Task: estimate the binary-encounter-Bethe (BEB) theory on G0W0 levels//ωB97X-D3(BJ) result for gaseous La(SMe)3 (name: tris(methanethiolato)lanthanum) (remark: not checked against measurements).
Answer: peak total electron-impact ionisation cross-section 28.7 Å² and electron impact energy at maximum σ_ion 62 eV

Task: estimate the binary-encounter-Bethe (BEB) theory on G0W0 levels//ωB97X-D3(BJ) result for gaseous In(NMe2)3 (name: tris(dimethylamido)indium) (remark: this method missed its lab check).
Answer: peak total electron-impact ionisation cross-section 31.1 Å²

Q: What does binary-encounter-Bethe (BEB) theory on Hartree-Fock orbitals with an ωB97M-V threshold give for gaseous SiI3 (name: triiodosilyl radical) (remark: this method missed its lab check)?
A: The peak total electron-impact ionisation cross-section is 18.5 Å².

Task: estimate the binary-encounter-Bethe (BEB) theory on G0W0 levels//ωB97X-D3(BJ) result for gaseous InCl3(NCMe) (name: (acetonitrile)trichloroindium) (remark: this method missed its lab check).
Answer: peak total electron-impact ionisation cross-section 20.6 Å²

Task: estimate the binary-encounter-Bethe (BEB) theory on G0W0 levels//ωB97X-D3(BJ) result for gaseous SiMe2(SH) (name: dimethyl(sulfanyl)silicon) (remark: this method missed its lab check).
Answer: peak total electron-impact ionisation cross-section 14.5 Å²

Q: What does binary-encounter-Bethe (BEB) theory on G0W0 levels//ωB97X-D3(BJ) give for gaseous CF2Br2 (name: dibromodifluoromethane) (remark: this method missed its lab check)?
A: The peak total electron-impact ionisation cross-section is 11.5 Å².

Q: What does binary-encounter-Bethe (BEB) theory on Hartree-Fock orbitals with an ωB97M-V threshold give for gaseous TeO2Cl (name: chlorodioxotellurium) (remark: this method missed its lab check)?
A: The peak total electron-impact ionisation cross-section is 9.14 Å².

Task: estimate the binary-encounter-Bethe (BEB) theory on G0W0 levels//ωB97X-D3(BJ) result for gaseous MoMeF3 (name: trifluoro(methyl)molybdenum) (remark: not checked against measurements).
Answer: peak total electron-impact ionisation cross-section 11.4 Å² and electron impact energy at maximum σ_ion 96 eV